Relaxed structures from a DFT study of interstitial C near the interface of Al2O3 on 4H-SiC(0001)

They can include metastable forms and reference structures, such as a clean host or a free molecule. Learned potentials proposed many of the starting structures, and made any amorphous part.

A periodic cell (Al50C76H4O81Si75), relaxed in HSE06:
286
Lattice="11.0974 0 0 -0.4268 11.0892 0 0.2194 0.2714 24.2736" pbc="T T T"
C 8.155 0.77 0.124
C 10.287 3.046 0.224
C 7.29 3.723 0.221
C 4.257 4.417 0.175
C 6.449 6.632 0.238
C 0.415 8.187 0.227
C 8.655 8.885 0.245
C 5.566 9.607 0.171
C 2.57 10.466 0.25
C 0.039 0.058 0.279
C 5.156 1.498 0.321
C 3.414 7.478 0.316
C 2.2 2.316 0.353
C 1.249 5.182 0.386
C 9.432 5.954 0.436
Si 6.466 0.246 0.805
Si 8.579 2.492 0.799
Si 4.72 6.142 0.795
Si 6.872 8.377 0.79
Si 0.439 1.815 0.865
Si 5.588 3.248 0.851
Si 7.705 5.425 0.911
Si 1.647 6.957 0.895
Si 3.903 9.202 0.882
Si 0.858 9.878 0.885
Si 8.98 10.654 0.852
Si 3.469 1.054 0.978
Si 2.613 4.024 1.002
Si 9.886 7.677 0.991
Si 10.665 4.701 1.064
C 6.45 0.272 2.723
C 8.578 2.497 2.729
C 4.717 6.197 2.716
C 6.886 8.418 2.71
C 3.454 1.036 2.824
C 0.474 1.779 2.766
C 5.583 3.247 2.755
C 2.6 3.999 2.849
C 7.711 5.448 2.795
C 1.725 6.939 2.784
C 9.86 7.685 2.846
C 3.869 9.182 2.761
C 0.9 9.905 2.776
C 9.005 10.644 2.751
C 10.692 4.714 2.893
Si 1.739 0.538 3.415
Si 9.852 1.28 3.389
Si 6.873 2.004 3.367
Si 3.895 2.766 3.436
Si 8.973 4.21 3.439
Si 6.001 4.972 3.397
Si 3.026 5.731 3.422
Si 8.139 7.183 3.408
Si 5.166 7.927 3.354
Si 2.168 8.67 3.408
Si 10.283 9.42 3.415
Si 7.299 10.14 3.375
Si 4.324 10.888 3.407
Si 0.891 3.486 3.458
Si 0.033 6.453 3.466
C 1.746 0.538 5.303
C 9.857 1.283 5.29
C 6.867 2.01 5.274
C 3.889 2.759 5.317
C 0.898 3.49 5.333
C 8.99 4.226 5.322
C 6.006 4.978 5.291
C 3.03 5.723 5.31
C 0.042 6.453 5.338
C 8.142 7.193 5.299
C 5.162 7.931 5.264
C 2.175 8.668 5.3
C 10.286 9.421 5.302
C 7.297 10.144 5.274
C 4.312 10.887 5.294
Si 6.446 0.286 5.91
Si 3.457 1.03 5.923
Si 0.467 1.765 5.936
Si 8.566 2.503 5.926
Si 5.6 3.252 5.92
Si 2.607 3.993 5.938
Si 10.706 4.723 5.945
Si 7.714 5.469 5.925
Si 4.737 6.213 5.924
Si 1.75 6.947 5.944
Si 9.852 7.694 5.927
Si 6.864 8.425 5.915
Si 3.885 9.161 5.919
Si 0.897 9.901 5.928
Si 9 10.647 5.915
C 6.439 0.285 7.796
C 3.458 1.034 7.806
C 0.475 1.766 7.818
C 8.565 2.507 7.813
C 5.606 3.259 7.806
C 2.61 3.992 7.822
C 10.711 4.725 7.825
C 7.728 5.478 7.805
C 4.742 6.215 7.812
C 1.753 6.94 7.826
C 9.857 7.698 7.802
C 6.863 8.427 7.801
C 3.882 9.165 7.813
C 0.903 9.894 7.811
C 8.999 10.65 7.799
Si 8.133 0.779 8.437
Si 5.171 1.53 8.422
Si 2.187 2.266 8.447
Si 10.277 2.992 8.434
Si 4.322 4.487 8.438
Si 9.433 5.978 8.442
Si 0.468 8.168 8.448
Si 8.57 8.924 8.434
Si 2.605 10.404 8.449
Si 10.717 11.122 8.43
Si 7.308 3.769 8.454
Si 1.324 5.214 8.46
Si 6.453 6.702 8.452
Si 3.458 7.441 8.452
Si 5.589 9.652 8.455
C 8.112 0.776 10.332
C 5.173 1.547 10.293
C 10.267 2.98 10.312
C 4.326 4.482 10.332
C 9.454 5.997 10.311
C 6.462 6.699 10.335
C 3.451 7.438 10.348
C 0.48 8.157 10.34
C 8.567 8.933 10.31
C 10.723 11.11 10.31
C 2.195 2.275 10.357
C 7.321 3.795 10.368
C 1.325 5.199 10.364
C 5.579 9.647 10.358
C 2.606 10.42 10.354
Si 0.469 1.755 10.895
Si 8.551 2.499 10.896
Si 5.623 3.262 10.916
Si 2.624 3.999 10.948
Si 10.684 4.721 10.936
Si 4.76 6.215 10.939
Si 0.902 9.876 10.945
Si 8.994 10.652 10.901
Si 6.397 0.286 10.974
Si 3.487 1.063 10.959
Si 7.784 5.542 11.032
Si 1.749 6.915 10.965
Si 9.853 7.72 10.954
Si 6.87 8.417 10.992
Si 3.871 9.16 10.953
H 0.49 1.707 12.37
H 4.731 6.19 12.429
O 10.575 4.661 12.518
O 9.078 10.739 12.533
O 6.168 0.328 12.599
O 3.638 1.16 12.635
O 8.44 2.442 12.557
O 5.621 3.196 12.588
O 2.787 4.021 12.629
O 1.837 6.874 12.628
O 9.751 7.903 12.605
O 6.912 8.289 12.589
O 3.742 9.253 12.605
O 0.884 9.68 12.589
O 7.999 5.721 12.656
Al 8.119 7.435 13.546
Al 4.244 10.828 13.469
Al 4.036 2.921 13.555
Al 9.568 1.05 13.74
Al 9.378 4.102 13.67
Al 2.019 8.494 13.667
Al 10.175 9.444 13.677
Al 6.918 2.384 13.756
Al 2.556 5.428 13.933
O 10.337 2.617 14.137
O 10.478 11.125 14.403
O 7.961 1.04 14.591
O 5.154 1.975 14.637
O 7.757 3.788 14.585
O 8.714 8.912 14.605
O 2.725 10.146 14.597
O 3.941 4.41 14.729
O 2.876 7.092 14.724
O 0.491 8.799 14.776
O 2.021 1.669 14.889
Al 1.088 11.044 14.873
O 1.276 4.554 14.966
Al 0.711 2.805 15.064
O 9.79 5.22 15.06
O 5.15 10.486 15.133
O 7.651 6.829 15.23
Al 7.979 5.153 15.722
Al 6.688 11.197 15.768
Al 0.159 5.495 15.995
Al 3.826 9.63 16.061
Al 4.748 1.393 16.244
Al 8.176 8.396 16.211
Al 4.443 4.41 16.421
Al 2.844 7.175 16.483
O 10.965 2.422 16.649
O 0.98 6.913 16.616
Al 0.385 8.639 16.605
O 0.585 10.685 16.623
O 6.233 4.387 16.758
O 4.542 8.019 16.797
O 6.41 1.394 16.888
O 2.325 8.898 16.869
O 7.393 10.036 16.876
O 3.483 11.13 17.027
O 4.047 2.79 17.124
O 9.722 8.472 17.156
O 8.902 5.09 17.32
O 3.254 5.556 17.284
Al 0.239 0.965 17.56
Al 6.858 2.959 17.692
O 0.358 4.739 17.664
O 7.321 7.473 17.694
Al 10.049 3.598 17.771
Al 1.923 10.47 17.861
O 8.54 2.647 18.087
Al 5.657 7.809 18.161
O 1.847 1.121 18.363
Al 8.655 6.497 18.367
Al 1.888 5.197 18.463
O 9.663 11.256 18.545
Al 3.273 2.139 18.57
O 0.592 9.078 18.619
Al 7.154 10.339 18.66
O 5.567 9.513 18.838
Al 9.91 9.077 18.985
O 2.372 3.567 19.204
O 10.629 2.652 19.26
O 4.62 1.219 19.433
Al 9.159 1.487 19.404
O 6.183 3.462 19.36
O 9.815 7.263 19.448
O 2.679 10.082 19.386
O 7.383 0.826 19.547
O 5.422 6.476 19.457
O 8.199 9.324 19.606
Al 4.327 10.503 19.605
O 1.72 6.47 19.74
O 8.151 5.517 19.764
Al 1.795 8.425 19.818
Al 6.496 5.111 19.943
Al 1.008 2.891 20.142
Al 5.936 2.039 20.443
O 3.46 8.191 20.482
Al 4.379 6.824 20.903
Al 9.405 6.311 20.953
O 10.203 9.704 20.964
O 1.506 1.4 21.058
O 9.619 1.163 21.21
O 0.679 4.24 21.201
O 3.592 5.282 21.394
Al 8.515 9.184 21.407
O 4.562 10.386 21.383
Al 11.158 0.271 21.484
O 1.376 9.124 21.477
O 4.458 2.492 21.615
Al 1.532 5.907 21.555
O 8.175 7.411 21.687
O 7.216 2.335 21.791
O 6.462 5.129 21.779
O 10.974 6.87 21.785
Al 3.051 9.452 21.896
O 9.233 4.701 22.027
O 5.536 7.819 21.962
O 7.263 10.346 21.967
Al 2.994 1.458 22.118
Al 8.256 0.936 22.38
Al 7.659 3.951 22.527
Al 0.001 8.559 22.523
Al 5.74 9.601 22.471
Al 4.001 4.032 22.579
Al 6.804 6.768 22.576
Al 10.819 4.193 22.731
O 2.599 7.026 22.663
O 2.772 10.99 23.023
O 9.342 9.109 23.124
O -0.051 11.344 23.141
O 2.634 2.816 23.181
C 3.249 7.96 23.223
O 1.178 5.162 23.275
H 5.352 1.764 23.501
H 9.713 6.273 23.623

A periodic cell (Al50C76H4O81Si75), relaxed in HSE06:
286
Lattice="11.0974 0 0 -0.4268 11.0892 0 0.2194 0.2714 24.2736" pbc="T T T"
C 8.166 0.762 0.138
C 10.308 3.04 0.221
C 4.285 4.394 0.159
C 3.424 7.432 0.25
C 0.41 8.184 0.209
C 5.569 9.597 0.176
C 2.565 10.449 0.247
C 0.043 0.046 0.28
C 5.173 1.482 0.323
C 2.218 2.314 0.317
C 7.319 3.704 0.252
C 6.453 6.635 0.268
C 8.642 8.881 0.277
C 1.255 5.202 0.366
C 9.435 5.949 0.435
Si 6.476 0.234 0.815
Si 8.597 2.48 0.817
Si 4.735 6.108 0.797
Si 6.869 8.372 0.816
Si 0.459 1.806 0.85
Si 5.611 3.23 0.855
Si 7.711 5.416 0.92
Si 1.637 6.966 0.882
Si 3.898 9.178 0.858
Si 0.858 9.87 0.891
Si 8.985 10.649 0.868
Si 3.48 1.046 0.963
Si 2.628 4.02 0.963
Si 9.883 7.67 0.993
Si 10.674 4.702 1.058
C 6.458 0.266 2.729
C 8.594 2.489 2.74
C 4.722 6.187 2.715
C 6.889 8.415 2.727
C 3.871 9.168 2.742
C 3.459 1.03 2.811
C 0.486 1.772 2.755
C 5.593 3.24 2.757
C 2.606 3.996 2.821
C 7.721 5.444 2.803
C 1.739 6.941 2.768
C 9.868 7.679 2.847
C 0.904 9.897 2.777
C 9.012 10.639 2.763
C 10.702 4.71 2.886
Si 1.747 0.532 3.41
Si 9.865 1.274 3.395
Si 6.883 1.998 3.371
Si 3.9 2.762 3.425
Si 0.902 3.48 3.447
Si 8.983 4.205 3.442
Si 6.01 4.964 3.398
Si 3.034 5.723 3.412
Si 8.146 7.178 3.414
Si 5.17 7.92 3.354
Si 2.175 8.667 3.406
Si 10.288 9.414 3.42
Si 7.306 10.136 3.385
Si 4.33 10.879 3.397
Si 0.042 6.448 3.46
C 1.752 0.535 5.298
C 9.867 1.28 5.293
C 6.875 2.008 5.275
C 3.893 2.756 5.308
C 0.906 3.486 5.324
C 8.999 4.224 5.322
C 6.012 4.976 5.291
C 3.034 5.719 5.302
C 0.051 6.45 5.332
C 8.15 7.19 5.302
C 5.165 7.928 5.263
C 2.182 8.664 5.296
C 10.293 9.418 5.304
C 7.303 10.142 5.28
C 4.316 10.882 5.286
Si 6.451 0.283 5.91
Si 3.462 1.028 5.918
Si 0.476 1.763 5.935
Si 8.575 2.5 5.927
Si 5.605 3.249 5.918
Si 2.613 3.99 5.934
Si 10.715 4.72 5.942
Si 7.722 5.466 5.926
Si 4.742 6.211 5.921
Si 1.758 6.944 5.942
Si 9.86 7.691 5.927
Si 6.869 8.423 5.916
Si 3.891 9.159 5.918
Si 0.904 9.899 5.927
Si 9.007 10.645 5.918
C 6.442 0.285 7.793
C 3.464 1.035 7.801
C 0.481 1.767 7.816
C 8.571 2.507 7.813
C 5.61 3.259 7.803
C 2.615 3.993 7.818
C 10.718 4.725 7.822
C 7.734 5.477 7.804
C 4.745 6.215 7.808
C 1.758 6.94 7.824
C 9.864 7.697 7.801
C 6.867 8.427 7.801
C 3.886 9.166 7.811
C 0.909 9.895 7.809
C 9.005 10.65 7.799
Si 8.138 0.779 8.435
Si 5.175 1.531 8.421
Si 2.193 2.267 8.446
Si 10.283 2.993 8.435
Si 4.326 4.487 8.436
Si 9.44 5.978 8.441
Si 0.474 8.169 8.448
Si 8.575 8.923 8.434
Si 2.61 10.407 8.449
Si 10.722 11.123 8.43
Si 7.313 3.768 8.453
Si 1.329 5.215 8.459
Si 6.458 6.701 8.45
Si 3.463 7.443 8.452
Si 5.593 9.653 8.454
C 8.115 0.777 10.327
C 5.177 1.551 10.291
C 10.271 2.984 10.315
C 4.329 4.486 10.328
C 9.459 6 10.309
C 6.465 6.701 10.331
C 3.455 7.442 10.348
C 0.484 8.162 10.339
C 8.571 8.935 10.308
C 10.727 11.114 10.309
C 2.199 2.28 10.356
C 7.327 3.797 10.365
C 1.328 5.203 10.365
C 5.582 9.65 10.356
C 2.61 10.426 10.353
Si 0.474 1.758 10.897
Si 8.554 2.498 10.896
Si 5.627 3.266 10.911
Si 2.628 4.004 10.948
Si 10.686 4.725 10.941
Si 4.764 6.218 10.937
Si 0.906 9.882 10.945
Si 8.996 10.654 10.899
Si 6.4 0.29 10.973
Si 3.492 1.07 10.962
Si 7.788 5.545 11.029
Si 1.752 6.92 10.967
Si 9.857 7.724 10.956
Si 6.872 8.419 10.988
Si 3.874 9.166 10.954
H 0.496 1.709 12.371
H 4.737 6.192 12.427
O 10.575 4.675 12.524
O 9.075 10.743 12.53
O 6.169 0.336 12.597
O 3.641 1.175 12.638
O 8.439 2.428 12.554
O 5.626 3.21 12.582
O 2.789 4.034 12.629
O 1.838 6.884 12.63
O 9.752 7.909 12.606
O 6.907 8.291 12.583
O 3.744 9.265 12.607
O 0.888 9.693 12.587
O 8.001 5.729 12.651
Al 8.111 7.436 13.544
Al 4.245 10.844 13.473
Al 4.049 2.954 13.551
Al 9.553 1.064 13.737
Al 9.387 4.121 13.687
Al 2.024 8.515 13.666
Al 10.154 9.455 13.681
Al 6.918 2.391 13.755
Al 2.547 5.447 13.939
O 10.333 2.628 14.134
O 10.449 11.131 14.414
O 7.953 1.054 14.597
O 5.157 2.008 14.637
O 7.756 3.799 14.568
O 8.698 8.907 14.598
O 2.723 10.156 14.598
O 3.935 4.437 14.73
O 2.869 7.117 14.727
O 0.496 8.848 14.783
O 1.985 1.659 14.908
Al 1.059 11.031 14.877
O 1.272 4.567 14.975
Al 0.698 2.817 15.077
O 9.786 5.223 15.092
O 5.147 10.525 15.14
O 7.638 6.823 15.22
Al 7.948 5.147 15.722
Al 6.688 11.227 15.793
Al 0.162 5.513 16.014
Al 3.821 9.662 16.058
Al 4.76 1.433 16.248
Al 8.161 8.389 16.208
Al 4.433 4.438 16.425
Al 2.836 7.21 16.486
O 0.983 6.94 16.605
Al 0.383 8.663 16.615
O 10.937 2.467 16.66
O 6.219 4.413 16.748
O 0.554 10.697 16.65
O 4.524 8.07 16.785
O 6.412 1.435 16.905
O 2.31 8.941 16.899
O 7.391 10.051 16.882
O 3.469 11.174 17.005
O 4.04 2.819 17.129
O 9.718 8.499 17.113
O 8.834 5.058 17.334
O 3.242 5.587 17.291
Al 0.195 0.995 17.558
Al 6.829 3.015 17.741
O 0.352 4.777 17.69
O 7.285 7.496 17.67
Al 10.027 3.63 17.792
Al 1.935 10.563 17.822
O 8.507 2.696 18.139
Al 5.631 7.864 18.165
O 1.822 1.187 18.341
Al 8.393 6.345 18.43
O 10.016 0.282 18.528
Al 1.901 5.201 18.484
Al 3.289 2.155 18.584
O 0.524 8.963 18.649
Al 7.191 10.374 18.67
O 5.577 9.567 18.843
Al 9.861 8.836 18.915
O 2.388 3.587 19.23
O 10.605 2.735 19.305
O 4.595 1.172 19.437
Al 9.139 1.556 19.43
O 6.08 3.435 19.382
O 5.368 6.602 19.428
O 9.679 7.084 19.394
O 2.571 10.163 19.391
O 7.378 0.845 19.587
O 8.245 9.321 19.599
Al 4.268 10.438 19.647
O 7.853 5.481 19.843
O 1.784 6.463 19.814
Al 1.803 8.48 19.798
Al 1.01 2.917 20.143
Al 6.124 5.081 20.142
Al 5.953 1.974 20.425
O 3.508 8.324 20.391
Al 4.312 6.888 20.897
Al 9.235 6.251 20.95
O 1.489 1.421 21.074
O 4.299 5.097 21.106
O 10.222 9.706 21.051
O 9.617 1.198 21.235
O 0.698 4.281 21.206
Al 8.511 9.2 21.414
O 4.534 10.399 21.429
Al 11.136 0.303 21.489
Al 1.279 6.031 21.542
O 1.397 8.976 21.506
O 4.506 2.396 21.644
O 8.129 7.444 21.695
O 7.225 2.334 21.811
O 10.829 6.928 21.756
Al 3.036 9.428 21.937
O 9.264 4.669 22.009
O 6.566 5.131 21.964
O 5.517 7.855 21.985
O 7.26 10.366 21.955
Al 3.004 1.451 22.114
Al 8.253 0.946 22.392
O 2.967 6.779 22.435
Al 4.18 4.007 22.518
Al -0.074 8.632 22.509
Al 5.75 9.617 22.473
Al 7.706 3.929 22.561
Al 6.779 6.79 22.611
Al 10.83 4.17 22.73
O 2.722 10.964 23.022
O 2.656 2.844 23.145
O -0.059 11.271 23.143
C 3.308 7.839 23.151
O 9.293 9.107 23.157
O 1.127 5.266 23.25
H 5.377 1.745 23.503
H 9.711 6.272 23.622

A periodic cell (Al50C76H4O81Si75, charge -1, net moment 1 μB), relaxed in HSE06:
286
Lattice="11.0974 0 0 -0.4268 11.0892 0 0.2194 0.2714 24.2736" pbc="T T T"
C 8.176 0.763 0.158
C 10.334 3.069 0.23
C 4.31 4.39 0.163
C 0.429 8.191 0.191
C 5.596 9.582 0.208
C 0.022 0.102 0.308
C 5.189 1.471 0.319
C 2.237 2.313 0.292
C 7.335 3.699 0.265
C 6.478 6.635 0.264
C 3.469 7.417 0.26
C 8.661 8.885 0.302
C 1.283 5.224 0.367
C 9.454 5.955 0.446
C 2.626 10.354 0.499
Si 6.493 0.231 0.821
Si 8.621 2.483 0.818
Si 4.763 6.099 0.798
Si 6.893 8.367 0.835
Si 3.49 1.016 0.925
Si 0.479 1.833 0.869
Si 5.626 3.218 0.855
Si 7.73 5.413 0.919
Si 1.665 6.982 0.885
Si 3.944 9.142 0.921
Si 0.868 9.891 0.856
Si 8.992 10.659 0.906
Si 2.649 4.016 0.951
Si 9.903 7.676 0.998
Si 10.7 4.715 1.065
C 6.468 0.264 2.742
C 8.612 2.49 2.75
C 4.746 6.182 2.725
C 6.906 8.408 2.75
C 3.472 1.037 2.805
C 0.502 1.788 2.776
C 5.608 3.235 2.762
C 2.621 4.001 2.819
C 7.737 5.443 2.809
C 1.758 6.952 2.773
C 3.908 9.144 2.8
C 0.89 9.906 2.776
C 9.01 10.638 2.797
C 10.722 4.719 2.897
C 9.887 7.681 2.856
Si 1.76 0.538 3.405
Si 9.88 1.277 3.403
Si 6.898 1.996 3.373
Si 3.911 2.76 3.421
Si 9.002 4.206 3.443
Si 6.027 4.958 3.401
Si 3.053 5.726 3.41
Si 8.165 7.175 3.421
Si 5.196 7.905 3.386
Si 2.183 8.68 3.408
Si 10.294 9.418 3.433
Si 7.31 10.134 3.403
Si 4.338 10.881 3.402
Si 0.92 3.489 3.455
Si 0.061 6.455 3.465
C 1.764 0.536 5.302
C 9.879 1.281 5.304
C 6.888 2.007 5.283
C 3.904 2.759 5.312
C 0.92 3.491 5.335
C 9.014 4.224 5.329
C 6.026 4.973 5.298
C 3.047 5.721 5.306
C 0.066 6.453 5.34
C 8.165 7.189 5.313
C 5.183 7.92 5.29
C 2.189 8.668 5.304
C 10.301 9.417 5.319
C 7.31 10.14 5.298
C 4.326 10.885 5.296
Si 6.459 0.284 5.916
Si 3.472 1.029 5.92
Si 0.489 1.765 5.937
Si 8.587 2.501 5.931
Si 5.616 3.247 5.92
Si 2.626 3.992 5.937
Si 10.728 4.722 5.946
Si 7.735 5.465 5.931
Si 4.755 6.206 5.93
Si 1.771 6.947 5.946
Si 9.873 7.691 5.935
Si 6.884 8.42 5.929
Si 3.902 9.159 5.921
Si 0.913 9.901 5.932
Si 9.016 10.646 5.925
C 6.45 0.286 7.8
C 3.472 1.036 7.805
C 0.491 1.767 7.821
C 8.58 2.507 7.819
C 5.619 3.258 7.808
C 2.625 3.994 7.824
C 10.727 4.725 7.829
C 7.744 5.476 7.811
C 4.754 6.212 7.818
C 1.769 6.941 7.83
C 9.874 7.696 7.81
C 6.879 8.425 7.813
C 3.896 9.166 7.817
C 0.918 9.896 7.816
C 9.014 10.649 7.808
Si 8.146 0.778 8.439
Si 5.183 1.531 8.424
Si 2.202 2.268 8.448
Si 10.292 2.992 8.439
Si 4.336 4.486 8.442
Si 9.448 5.977 8.447
Si 8.586 8.923 8.441
Si 10.731 11.124 8.435
Si 7.321 3.767 8.458
Si 1.339 5.216 8.464
Si 6.467 6.699 8.456
Si 3.473 7.442 8.457
Si 0.483 8.17 8.454
Si 5.603 9.654 8.459
Si 2.619 10.407 8.451
C 8.123 0.775 10.329
C 5.183 1.55 10.293
C 10.278 2.982 10.318
C 4.336 4.485 10.334
C 9.465 5.999 10.315
C 6.471 6.699 10.335
C 0.491 8.161 10.345
C 8.579 8.933 10.315
C 10.734 11.113 10.315
C 2.206 2.279 10.357
C 7.332 3.794 10.372
C 1.334 5.203 10.37
C 3.463 7.442 10.354
C 5.59 9.652 10.362
C 2.618 10.425 10.353
Si 0.482 1.757 10.901
Si 8.56 2.494 10.899
Si 5.63 3.264 10.919
Si 10.69 4.722 10.945
Si 4.771 6.217 10.942
Si 9.003 10.652 10.905
Si 6.408 0.293 10.976
Si 3.497 1.067 10.962
Si 2.634 4.003 10.95
Si 7.793 5.543 11.032
Si 1.759 6.92 10.972
Si 9.864 7.722 10.963
Si 6.879 8.419 10.989
Si 3.883 9.168 10.959
Si 0.915 9.882 10.95
H 0.508 1.71 12.375
H 4.744 6.19 12.431
O 10.566 4.668 12.526
O 9.076 10.736 12.535
O 6.18 0.355 12.602
O 3.641 1.169 12.634
O 8.437 2.413 12.554
O 5.62 3.2 12.588
O 2.792 4.03 12.628
O 1.843 6.883 12.633
O 9.756 7.903 12.611
O 6.906 8.289 12.584
O 3.759 9.27 12.607
O 0.902 9.695 12.59
O 7.998 5.727 12.653
Al 4.257 10.847 13.487
Al 4.037 2.935 13.555
Al 8.101 7.428 13.551
Al 9.549 1.052 13.748
Al 6.911 2.359 13.749
Al 9.377 4.11 13.69
Al 2.037 8.517 13.671
Al 10.147 9.44 13.698
Al 2.556 5.445 13.943
O 10.331 2.618 14.127
O 10.443 11.118 14.423
O 7.949 1.038 14.604
O 5.13 1.969 14.634
O 7.741 3.782 14.553
O 8.684 8.889 14.599
O 2.729 10.15 14.595
O 3.928 4.414 14.735
O 2.898 7.119 14.719
O 0.504 8.841 14.778
O 1.978 1.65 14.892
Al 1.061 11.015 14.874
O 1.266 4.57 14.95
Al 0.698 2.819 15.069
O 9.77 5.217 15.084
O 5.167 10.483 15.123
O 7.602 6.811 15.214
Al 7.901 5.132 15.712
Al 6.682 11.213 15.809
Al 0.155 5.521 15.987
Al 3.839 9.653 16.059
Al 8.133 8.37 16.212
Al 4.736 1.438 16.264
Al 4.421 4.429 16.434
Al 2.864 7.218 16.483
O 10.942 2.484 16.644
O 1.011 6.931 16.574
Al 0.401 8.652 16.622
O 0.558 10.673 16.645
O 6.205 4.398 16.724
O 4.544 8.078 16.793
O 6.387 1.42 16.891
O 2.322 8.939 16.904
O 7.397 10.041 16.893
O 3.474 11.16 16.986
O 9.718 8.45 17.062
O 4.038 2.815 17.162
O 8.784 5.057 17.309
O 3.249 5.591 17.269
Al 0.195 0.994 17.516
Al 6.797 2.992 17.729
Al 9.975 3.65 17.743
O 0.324 4.795 17.65
O 7.273 7.506 17.688
Al 1.953 10.59 17.816
O 8.473 2.681 18.051
Al 5.605 7.88 18.223
O 1.823 1.201 18.278
Al 1.881 5.231 18.435
Al 8.31 6.286 18.443
O 9.987 0.363 18.462
Al 3.27 2.153 18.631
O 0.499 8.864 18.622
Al 7.231 10.383 18.695
Al 9.856 8.694 18.845
O 5.629 9.581 18.903
O 2.342 3.624 19.186
O 10.484 2.882 19.302
Al 9.123 1.596 19.405
O 6.049 3.393 19.365
O 5.457 6.544 19.415
O 9.639 6.998 19.366
O 2.457 10.175 19.425
O 4.536 1.091 19.498
O 7.375 0.863 19.571
O 8.361 9.356 19.611
Al 1.859 8.432 19.72
O 1.775 6.466 19.767
Al 4.182 10.218 19.752
O 7.846 5.391 19.861
O 3.647 8.261 19.964
Al 0.893 3.103 20.088
Al 6.101 5.025 20.166
Al 5.93 1.926 20.41
Al 4.335 6.916 20.831
Al 9.198 6.202 20.948
O 1.332 1.664 20.975
O 4.316 5.108 21.072
O 9.605 1.169 21.163
O 0.666 4.427 21.189
O 10.342 9.752 21.183
Al 8.571 9.227 21.438
Al 11.209 0.396 21.534
Al 1.268 6.162 21.516
O 1.487 8.607 21.479
O 4.414 10.271 21.549
O 4.489 2.45 21.609
O 8.118 7.452 21.658
O 7.218 2.303 21.823
O 10.739 6.901 21.757
Al 2.89 1.593 21.918
O 9.248 4.649 22.035
O 6.56 5.108 21.989
O 5.515 7.844 21.964
O 7.254 10.348 21.959
Al 2.819 9.587 22.19
Al 8.308 0.931 22.389
O 3.089 6.817 22.394
O 2.071 11.102 22.412
Al 4.191 4.041 22.508
Al -0.074 8.566 22.482
Al 5.736 9.583 22.498
Al 7.7 3.895 22.571
Al 6.782 6.787 22.593
Al 10.851 4.234 22.734
O 2.646 2.893 23.126
O 11.061 0.517 23.214
O 1.148 5.351 23.245
C 3.331 7.861 23.168
O 9.297 9.066 23.186
H 5.393 1.737 23.498
H 9.724 6.281 23.632
